{"compound": "TS for inward diffusion of C at Ir(111)", "system": "1.7 C atoms/nm², between its most stable site up to 2.15 Å deep and that 2.15 to 4.3 Å deep", "method": "rev-vdW-DF2", "greatest distance moved by a host atom [Å]": 0.26, "host-lattice strain energy [eV]": 1.77}
{"compound": "the gas-phase reaction RuCpEt(CO)2 + H2O → RuEt(OH)(CO)2 + CpH", "method": "PBE0-D3(BJ)", "absolute wavenumber of the transition state's imaginary normal mode [cm⁻¹]": 552, "internuclear distance of the partially broken O-H bond in the activated complex [Å]": 1.451, "internuclear distance of the partially broken Ru-C bond in the activated complex [Å]": 3.153, "C-H distance of the forming bond at the TS [Å]": 1.218, "Ru-O distance of the forming bond at the TS [Å]": 2.049}
{"compound": "gas-phase reaction BHI2 → BI2 + H", "method": "r2SCAN-D4//PBE0-D3(BJ)", "remark": "not checked against measurements", "bond dissociation enthalpy (BDE) at 298 K [kJ/mol]": 399.8}
{"compound": "interstitial H near the interface of SiO2 on GaN(1-100)", "system": "5.7 Å into the GaN from interface 1, bonded to 1 Ga + 1 N at charge +1, bonded to 3 Ga at charge -1", "method": "HSE", "remark": "one site in one model; shallow levels aren't counted", "charge state with minimum formation energy at the GaN VBM [e]": 1, "q (E_F at GaN CBM) [e]": -1}
{"compound": "gas-phase dissociative electron attachment e⁻ + Ga(OEt)3 → Ga(OEt)2⁻ + OEt", "method": "PBE0-D3(BJ)//ωB97X-D3(BJ)", "remark": "not checked against measurements; a structure keeps a stray imaginary mode", "thermochemical threshold at 0 K [eV]": 1.34}
{"compound": "a-InGaO (In:Ga = 2:1)", "system": "metal atom (of those within 4 Å) whose 1s level changes most at interstitial H (charge +1)", "method": "HSE06 on r2SCAN geometries", "remark": "such values missed their lab check, which had only other elements; a learned potential made the glass; some sites include a lasting rearrangement of the glass", "¹¹⁵In NMR quadrupolar coupling magnitude abs(C_Q), averaged over 6 In sites [MHz]": 254, "lowest absolute value of C_Q(¹¹⁵In) across 6 sites occupied by indium [MHz]": 150, "maximum magnitude of the ¹¹⁵In quadrupolar coupling constant C_Q over 6 In sites [MHz]": 380, "1σ dispersion in the magnitude of C_Q (e²qQ/h) for ¹¹⁵In over 6 indium sites [MHz]": 94}
{"compound": "amorphous InGaZnO_x (In/Ga/Zn molar ratio 2/1/2)", "system": "Zn atom (neighbours O at 1.93, 1.99 and 2.17 Å; H at 1.60 Å; nearest metal Ga at 2.82 Å; 1.6 Å from the defect) at an O vacancy holding one H (charge -1; as H on metal; the missing O was bonded to 2 In, 1 Ga and 1 Zn; nearest metals Zn at 1.9 Å, In at 2.0 Å, In at 2.5 Å, Ga at 2.6 Å and Zn at 3.2 Å)", "method": "r2SCAN ΔSCF", "remark": "not checked against measurements; a learned potential made the glass; metals trap two of the electrons, and in HSE06 such forms are almost never as stable as charge +1; without the cell's charged background, about 0.2 eV higher per unit of positive charge", "Zn 2p XPS binding energy shift vs. the mean over Zn atoms in the defect-free film [eV]": 0.56}
{"compound": "hydrogen at an interstitial site near the junction of monoclinic-phase HfO2(001) and amorphous SiO2", "system": "0.5 Å into the amorphous SiO2 from interface 2, bonded to 1 O at charge +1, bonded to 2 Hf at charge -1", "method": "HSE", "remark": "one site in one model; the H stays a proton, with its electrons on the stack's own atoms", "M_tot (spin) for charge state 0 [μ_B]": 1, "d(H–O), shortest bond of the H atom, q = 0 [Å]": 0.962, "q_IAO(H), charge state 0 [e]": 0.40, "Hirshfeld spin moment of the Hf atom carrying the most spin, charge state 0 [μ_B]": 0.49}